HSE06 ΔSCF on r²SCAN+rVV10 geometries gives a surface Si atom (bonded to 4 Si; 0.1 Å above the adsorbate-free surface's top heavy atom) beside reacted AlMe3 (split into C2H6Al (on Si) and CH3 (on Si)) on bare Si(111) reconstructed 2×2 with adatoms and rest atoms (coverage = 0.65/nm2) (remark: its lab check passed, but had no case like this; the real surface's full reconstruction is left out; other products may be lower) a Si 2p3/2 core ionization energy (relative to the vacuum level of the surface with no adsorbate, calibrated using one experimental peak) of 104.54 eV and a ΔBE(Si 2p3/2) vs. the substrate peak of 0.44 eV. PBEsol ΔSCF on r²SCAN+rVV10 geometries predicts that a surface Si atom (bonded to 4 O, and to N of the adsorbate; 1.2 Å below the adsorbate-free surface's top heavy atom) beside the adsorbed product of the step O-AlMe2* + N2H4 → O-AlMe(NHNH2)* + CH4 (earlier: AlMe3 monomer binds at O-H and loses Me as CH4) on (101) face of alpha-cristobalite SiO2 carrying 4.9 hydroxyls per square nanometre as single silanols (coverage = 0.61/nm2) (remark: its lab check passed, but had no case like this; the product may have lower forms) has a Si 2p3/2 core ionization energy (relative to the vacuum level of the surface with no adsorbate, calibrated using one experimental peak) of 108.81 eV and a ΔBE(Si 2p3/2) vs. the substrate peak of 0.41 eV. r²SCAN ΔSCF on r²SCAN+rVV10 geometries gives a surface Si atom (bonded to 2 Si and 4 Ti, and to Si of the adsorbate; 0.1 Å below the adsorbate-free surface's top heavy atom; one of 2 alike) beside reacted SiCl2 (split into Si (on Si and Ti) and 2 × Cl (on Ti)) on bare C54-TiSi2(001) (coverage 0.64 per nm²) (remark: its lab check passed, but had no case like this; the thin slab distorts; the surface is metastable, as it has a lower form; other products may be lower) an E_B(Si 2p3/2) (E_F = 0, calibrated to one experimental line) of 99.06 eV, a ΔBE(Si 2p3/2) vs. the substrate peak of 0.08 eV, a Si 2p3/2 CLS in the initial-state approximation, relative to the substrate peak of 0.13 eV and a final-state (screening) contribution to the Si 2p3/2 binding energy shift from the substrate line of -0.05 eV. r²SCAN ΔSCF on r²SCAN+rVV10 geometries gives a surface Si atom (bonded to 3 N, and to Cl of the adsorbate; 0.3 Å above the adsorbate-free surface's top heavy atom) beside intact adsorbed SiH2Cl2 on bare β-Si3N4(10-10) (coverage 0.76 per nm²) (remark: its lab check passed, but had no case like this; at best metastable, as a reacted form is lower) a Si 2p3/2 core ionization energy (relative to the vacuum level of the surface with no adsorbate, calibrated using one experimental peak) of 108.28 eV, a ΔBE(Si 2p3/2) vs. the substrate peak of 0.89 eV, a Si 2p3/2 CLS in the initial-state approximation, relative to the substrate peak of 0.87 eV and a final-state (screening) contribution to the Si 2p3/2 binding energy shift from the substrate line of 0.02 eV. PBEsol ΔSCF on r²SCAN+rVV10 geometries gives a surface Si atom (bonded to Si and 2 Ge, and to C of the adsorbate; 0.7 Å below the adsorbate-free surface's top heavy atom) beside intact adsorbed CO on bare Si0.5Ge0.5(100), with buckled dimers (p(2×2)) (coverage 0.82 per nm²) (remark: one random arrangement of the alloy) a Si 2p3/2 core ionization energy (relative to the vacuum level of the surface with no adsorbate, calibrated using one experimental peak) of 104.89 eV and a ΔBE(Si 2p3/2) vs. the substrate peak of 0.60 eV.